First-principles data

Formula & Theory & Remark & Result \\
\hline
O_i in low-density a-InGaZnO4 (ρ = 5.53 g/cm³) & r2SCAN meta-GGA & a learned potential made the glass; not checked against measurements, and a related check on crystals missed & standard deviation over sites of the transition level (0/-2) 0.23 eV; standard deviation over sites of the transition level above valence band (0/-2) 0.29 eV \\
interstitial H in amorphous In-Ga-Zn-O with an In:Ga:Zn atomic ratio of 1:3:6 & HSE06 hybrid DFT & a learned potential made the glass; not checked against measurements; the RPA puts such levels lower in energy & standard deviation over sites of the transition level (+1/-1, counting only the hydride at -1) 0.19 eV \\
V_O in a-In-Ga-Zn-O (In:Ga:Zn = 1:4:1) & DD-PBE0 & a learned potential made the glass; not checked against measurements; some of its traps are shallow in r2SCAN, and may ionise in a larger cell & standard deviation over sites of the transition level (+2/0) 0.37 eV; standard deviation over sites of the transition level (+2/0, after any downhill hop at each charge) 0.36 eV; standard deviation over sites of the transition level (+2/0, with both charges kept at one site) 0.37 eV \\
hydrogen interstitial (H_i) in amorphous Ga-Zn oxide with Ga:Zn = 5:1 & HISS & a learned potential made the glass; not checked against measurements & standard deviation over sites of the transition level (+1/-1, counting only the hydride at -1) 0.20 eV \\
interstitial O in amorphous In-Zn oxide (In:Zn = 1:1) & HISS & a learned potential made the glass; not checked against measurements, and a related check on crystals missed & standard deviation over sites of the transition level (0/-2) 0.13 eV; standard deviation over sites of the transition level above valence band (0/-2) 0.15 eV \\
single H substituting for one O in amorphous Ga–Zn oxide of composition Ga:Zn = 1:2 & DD-PBE0 & a learned potential made the glass; not checked against measurements; some of its traps are shallow in r2SCAN, and may ionise in a larger cell & standard deviation over sites of the transition level (+1/-1) 0.22 eV; standard deviation over sites of the transition level (+1/-1, after any downhill hop at each charge) 0.29 eV \\
chlorine substituting for oxygen in amorphous indium gallium zinc oxide (In:Ga:Zn = 2:1:1) & HSE06 hybrid DFT & a learned potential made the glass; not checked against measurements; some of its traps are shallow in r2SCAN, and may ionise in a larger cell & standard deviation over sites of the transition level (+1/-1) 0.36 eV \\
N on O's site in amorphous In-Zn oxide (In:Zn = 1:5) & r2SCAN meta-GGA & a learned potential made the glass; not checked against measurements, and a related check on crystals missed & standard deviation over sites of the transition level (+1/-1) 0.18 eV; standard deviation over sites of the transition level above valence band (+1/-1) 0.21 eV \\
fluorine substituting for oxygen in amorphous indium gallium zinc oxide (In:Ga:Zn = 5:1:6) & HSE06 (relaxed in HSE06) & a learned potential made the glass; not checked against measurements; some sites trap no further electrons; some of its traps are shallow in r2SCAN, and may ionise in a larger cell & standard deviation over sites of the transition level (+1/-1) 0.29 eV \\
nitrogen substituting for oxygen in amorphous indium gallium zinc oxide (In:Ga:Zn = 1:2:1) & HISS & a learned potential made the glass; not checked against measurements, and a related check on crystals missed & standard deviation over sites of the transition level (+1/-1) 0.25 eV; standard deviation over sites of the transition level above valence band (+1/-1) 0.28 eV \\
O-vacancy defect in an a-In-Zn-O film composition of In:Zn = 2:1 (atomic) & DD-PBE0 & a learned potential made the glass; not checked against measurements; leaves out sites that trap nothing; some of its traps are shallow in r2SCAN, and may ionise in a larger cell & standard deviation over sites of the transition level (+2/0) 0.33 eV; standard deviation over sites of the transition level (+2/0, after any downhill hop at each charge) 0.32 eV; standard deviation over sites of the transition level (+2/0, with both charges kept at one site) 0.37 eV \\
chlorine substituting for oxygen in amorphous indium gallium zinc oxide (In:Ga:Zn = 1:3:2) & HISS & a learned potential made the glass; not checked against measurements; some of its traps are shallow in r2SCAN, and may ionise in a larger cell & standard deviation over sites of the transition level (+1/-1) 0.32 eV \\
single hydrogen atom at an oxygen vacancy site in amorphous In-Ga-Zn oxide, cation ratio In:Ga:Zn = 2:1:3 & r2SCAN meta-GGA & a learned potential made the glass; not checked against measurements; the RPA puts such levels lower in energy; leaves out sites that trap nothing; some of its traps are shallow in r2SCAN, and may ionise in a larger cell & standard deviation over sites of the transition level (+1/-1) 0.28 eV; standard deviation over sites of the transition level (+1/-1, after any downhill hop at each charge) 0.32 eV \\
an O vacancy holding two H in amorphous In-Ga oxide (In:Ga = 1:1) & HISS & a learned potential made the glass; not checked against measurements & standard deviation over sites of the transition level (+2/0) 0.25 eV; standard deviation over sites of the transition level (+2/0, after any downhill hop at each charge) 0.28 eV \\
an O vacancy holding one H in amorphous Ga-Zn oxide (Ga:Zn = 1:1) & r2SCAN meta-GGA & a learned potential made the glass; not checked against measurements; the RPA puts such levels lower in energy; some of its traps are shallow in r2SCAN, and may ionise in a larger cell & standard deviation over sites of the transition level (+1/-1) 0.26 eV; standard deviation over sites of the transition level (+1/-1, after any downhill hop at each charge) 0.26 eV \\
F_O in amorphous In-Ga oxide (In:Ga = 1:5) & HSE06 (relaxed in HSE06) & a learned potential made the glass; not checked against measurements; some of its traps are shallow in r2SCAN, and may ionise in a larger cell & standard deviation over sites of the transition level (+1/-1) 0.27 eV \\